First-principles data

[LDA] SrCuSb in P63/mmc, no. 194, neutral antimony vacancy (V_Sb), 24-atom cell: density of states within about 0.4 eV of the Fermi energy = 0.296 states/eV per atom
[PBEsol] InTe in Fm-3m, neutral In interstitial, 32-atom cell: density of states within about 0.4 eV of the Fermi energy = 0.443 states/eV per atom